Computed values

We ran DFT (PBE) on Ba2TiTaO6 in #123 and found that its net magnetization is 0.02 μB/atom. We ran DFT (PBEsol) on GdYbAl2O6 in #164 (P = 5 GPa) (remark: 4f moments left out) and found that its net magnetization is 0.70 μB/atom. When La2RuAlO6 in #123 (P = 7.5 GPa) is calculated with DFT (PBEsol) (remark: doubtful), the net magnetization is 0.00 μB/atom. When Ru3O4 in #227 is calculated with rSCAN, the net magnetization is 0.00 μB/atom. When Mn5Ni8Sn3 in #166 is calculated with DFT (PBE), the net magnetization is 1.31 μB/atom. When Fe6CoPt in #123 (biaxially strained by +2% in the (001) plane) is calculated with DFT (PBEsol), the net magnetization is 2.27 μB/atom. When Cr4OS3Cl4 in #25 is calculated with HSEsol, the net magnetization is 1.00 μB/atom. We ran vdW-DF2 on Co in #225 and found that its net magnetization is 1.68 μB/atom. Experimentally, Co (Fm-3m) has a saturation moment per atom of 1.7 μB (fcc, approximate value). We ran rev-vdW-DF2 on MnMoAs2Cl2 in #8 and found that its net magnetization is 0.42 μB/atom. We ran r2SCAN meta-GGA on Mg3FeB8 in #65 (biaxially strained by +1% in the (001) plane) and found that its net magnetization is 0.25 μB/atom. When a two-dimensional structure of CrSiTe3 is calculated with DFT-LDA, the net magnetization is 0.60 μB/atom. When Rb3CrO3 in P213 is calculated with PBE+U, the net magnetization is 0.43 μB/atom.